First-principles data

With PET-MAD-S 1.6 (machine-learned potential), we obtain for ordered In0.5Al0.5P (#156) (-1% biaxial strain in the (11-20) plane) an E_strained − E_unstrained of 1.952 meV per atom and an average in-plane stress (tensile positive) of -1.394 GPa. With r2SCAN meta-GGA, we obtain for CaBaHfZrO6 (Pm) (+1% uniaxial strain along [100]) an E_strained − E_unstrained of 0.694 meV per atom and a longitudinal stress in uniaxial tension (+) or compression (−) of 1.809 GPa.